a film of P2$_1$/c Ba$_2$TiO$_4$ (001) on Pm$\bar{3}$m SrTiO$_3$ (100) was studied in r2SCAN+rVV10, where its work of interfacial separation equals 1.23 J m-2, its shortest interatomic distance across the interface equals 1.93 Å and its interface dipole equals -1.91 eV.